DFT results

Compound, System, Functional, Theoretical band gap [eV]
Fe-Pd-Ni compound Fe4Pd4Ni5, "(100)-cut slab, thickness ≈ 9 Å, indices referred to the ordered cell, Mn substituted for the outermost Fe", r2SCAN meta-GGA, 0.00